Computed values

compound; space group; system; theory; remark; result
Pd₆InSb; #123; neutral Sb vacancy defect, 32-atom simulation cell; SCAN+rVV10; -; electronic density of states near the Fermi level (within about 0.4 eV) 0.696 states/eV per atom
Ru2Si; Pnma; Fe substituting for Ru (site 2 of 2), 1 in 16; GGA-PBEsol; -; "electronic density of states near the Fermi level (within about 0.4 eV) 0.815 states/eV per atom; spin polarization around the Fermi energy -4.53 %; total magnetic moment per cell 1.324 μ_B; largest local magnetic moment (spin contribution) 1.364 μ_B"
enargite Cu₃AsS₄; -; substitutional Se impurity at the As site, substitution level 1/4; GGA-PBEsol; -; electronic density of states near the Fermi level (within about 0.4 eV) 0.336 states/eV per atom
Hf₃ZrCN₃; #221; neutral N vacancy defect, 32-atom simulation cell; GGA-PBEsol; -; electronic density of states near the Fermi level (within about 0.4 eV) 0.289 states/eV per atom
Sr₃Pt₇Au₂; #12; -; r²SCAN; -; electronic density of states near the Fermi level (within about 0.4 eV) 0.490 states/eV per atom
In₅Sn₂; #12; -; r2SCAN+SOC; -; electronic density of states near the Fermi level (within about 0.4 eV) 0.474 states/eV per atom
Hf₅TaRu₆; #71; -; GGA-PBEsol; -; "electronic density of states near the Fermi level (within about 0.4 eV) 0.485 states/eV per atom; Voigt–Reuss–Hill shear modulus 98.46 GPa; E_VRH 257.4 GPa; Voigt-Reuss-Hill Poisson ratio ν_VRH 0.307; longitudinal wave velocity of the polycrystalline aggregate 4.981 km s⁻¹; shear sound speed (polycrystalline) 2.629 km s⁻¹"
MgIr₃; #139; -; rMS-RPBEl; -; electronic density of states near the Fermi level (within about 0.4 eV) 0.672 states/eV per atom
Mg₄Pd₂Ag₃; #164; -; GGA-PBEsol; -; electronic density of states near the Fermi level (within about 0.4 eV) 0.346 states/eV per atom
NaTi7Al4N4; Aem2; far pair; HSE; -; electronic density of states near the Fermi level (within about 0.4 eV) 0.283 states/eV per atom
NbRhCoGa; #216; -; r²SCAN; -; "electronic density of states near the Fermi level (within about 0.4 eV) 0.222 states/eV per atom; spin polarization around the Fermi energy 82.44 %; largest local magnetic moment (spin contribution) 1.677 μ_B"
PdCuSn; #139; neutral Sn on the Pd site, 30-atom simulation cell; r²SCAN; -; electronic density of states near the Fermi level (within about 0.4 eV) 0.320 states/eV per atom
gamma2-Mn5Al8; R3m; Mg substituting for Mn (next to 6 Al and 6 Mn), 1 in 10; GGA-PBEsol; doubtful; "electronic density of states near the Fermi level (within about 0.4 eV) 0.598 states/eV per atom; spin polarization around the Fermi energy -18.95 %; total magnetic moment per cell 6.016 μ_B; largest local magnetic moment (spin contribution) 1.685 μ_B"
Zr5Pb3P; P63/mcm; neutral Zr vacancy (8-fold site), 36-atom cell; HSE; -; electronic density of states near the Fermi level (within about 0.4 eV) 0.466 states/eV per atom
Au₄In; #12; -; mBEEF; -; electronic density of states near the Fermi level (within about 0.4 eV) 0.285 states/eV per atom
ordered In₀.₂₅Ga₀.₂₅Al₀.₅Sb; #111; substitutional Ge impurity at the In site, substitution level 1/6; GGA-PBEsol; -; electronic density of states near the Fermi level (within about 0.4 eV) 0.415 states/eV per atom
Ba4CaNb3O12; Im-3m; Zr substituting for Nb, 1 in 6; r2SCAN-L; -; electronic density of states near the Fermi level (within about 0.4 eV) 0.191 states/eV per atom
TaWS₂Se₂; #156; neutral S on the Se site (next to 3 W), 24-atom simulation cell; r2SCAN+D3(BJ); -; electronic density of states near the Fermi level (within about 0.4 eV) 0.342 states/eV per atom
NbCoP; Pnma; -; HISS; -; electronic density of states near the Fermi level (within about 0.4 eV) 0.454 states/eV per atom
Ti₂WNb₂C₅; #160; substitutional Sn impurity at the Nb site (site 2 of 2), substitution level 1/8; GGA-PBEsol; doubtful: the cells may differ in a second way, such as a distortion that only some of them made, so their differences needn't come from the stated change; electronic density of states near the Fermi level (within about 0.4 eV) 0.311 states/eV per atom
ordered Fe₃Ga₀.₅Al₀.₅; #123; substitutional Ge impurity at the Al site, substitution level 1/4; r²SCAN; -; "electronic density of states near the Fermi level (within about 0.4 eV) 0.442 states/eV per atom; spin polarization around the Fermi energy -35.89 %; total magnetic moment per cell 57.91 μ_B; largest local magnetic moment (spin contribution) 2.593 μ_B"
MgSe₂; #166; neutral Se on the Mg site, 24-atom simulation cell; GGA-PBEsol; -; electronic density of states near the Fermi level (within about 0.4 eV) 0.215 states/eV per atom
RuRhCoAl₃; #99; -; OFR2; -; electronic density of states near the Fermi level (within about 0.4 eV) 0.407 states/eV per atom
ScTeSe; Cmcm; P substituting for Te, 8.33% P; HSE; -; electronic density of states near the Fermi level (within about 0.4 eV) 0.126 states/eV per atom
MgV₄AlC₂; #187; neutral Al vacancy defect, 32-atom simulation cell; v2-sregTM; -; electronic density of states near the Fermi level (within about 0.4 eV) 0.686 states/eV per atom
NiAs-type AuSn; -; substitutional Ge impurity at the Au site, substitution level 1/16; BEEF-vdW; -; electronic density of states near the Fermi level (within about 0.4 eV) 0.373 states/eV per atom
C15 TaV2; Fd-3m; Hf substituting for V, 1 in 16; SG4; -; electronic density of states near the Fermi level (within about 0.4 eV) 1.241 states/eV per atom
Ca2InGaN2; P4mm; -; v2-sregTM; -; electronic density of states near the Fermi level (within about 0.4 eV) 0.107 states/eV per atom
Zr6MnZn5; Immm; -; r²SCAN; -; electronic density of states near the Fermi level (within about 0.4 eV) 0.522 states/eV per atom
In₂AlN₂As; #156; -; OFR2; -; electronic density of states near the Fermi level (within about 0.4 eV) 0.083 states/eV per atom
Ca₂Au₈Sn; #2; neutral Au vacancy defect (next to 4 Au and 2 Sn), 33-atom simulation cell; r²SCAN; -; electronic density of states near the Fermi level (within about 0.4 eV) 0.318 states/eV per atom
HfCoPtIn; #160; -; GGA-PBEsol; -; "electronic density of states near the Fermi level (within about 0.4 eV) 0.529 states/eV per atom; largest local magnetic moment (spin contribution) 1.211 μ_B"